{"compound": "O-covered Ir(111) (0.25 ML, fcc sites, 2×2)", "system": "surface Ir atom (bonded to 9 Ir, and to C of the adsorbate; 1.2 Å below the adsorbate-free surface's top heavy atom) beside reacted ZnMe2 (split into CH3Zn (on Ir) and CH3 (on Ir)), θ = 0.98 nm⁻²", "method": "r2SCAN+rVV10", "remark": "other products may be lower", "length of the shortest iridium–iridium bond [Å]": 2.72, "longest Ir–Ir bond length [Å]": 2.76, "length of the Ir-C bond to the adsorbed species [Å]": 2.11}